According to LDA, NiPt2 [Cmmm] (remark: doubtful: it includes the strain energy of another functional's geometry) has a formation energy per atom of -0.01 eV/atom. According to r2SCAN, InFe₃ [P6₃/mmc, no. 194] has a formation energy per atom of 0.09 eV/atom. According to r2SCAN+D3(BJ), HfTaSnTe6 [P3m1] has a formation energy per atom of -0.47 eV/atom. At the vdW-DF level, BaCa2Ag2Ga2 [R-3m] (remark: doubtful: it relaxed to a cell whose proportions differ from the given one's by over 8%) shows a formation energy per atom of -0.41 eV/atom. According to HSE06+D3(BJ), VTiZrSe₆ [Cm, no. 8] has a formation energy per atom of -1.18 eV/atom. According to r2SCAN, RuFeLaBaO₆ [P-42c, no. 112] has a formation energy per atom of -2.41 eV/atom. At the r2SCAN level, GaInTe₂ [P3m1, no. 156] (remark: doubtful: it includes the strain energy of another functional's geometry) shows a formation energy per atom of -0.44 eV/atom. According to r2SCAN, Zr2Rh4FeNi [Cmmm] has a formation energy per atom of -0.65 eV/atom. According to MACE-MPA-0 (machine-learned potential), La6BiSbSe6 [Cm] has a formation energy per atom of -1.72 eV/atom. At the r2SCAN level, In4BSb2As3 [R3m] shows a formation energy per atom of 0.04 eV/atom. According to rVV10, AsOI [P-1] has a formation energy per atom of -0.87 eV/atom. According to mBEEF, Al₂In₃Sb₄As [Imm2, no. 44] has a formation energy per atom of -0.25 eV/atom.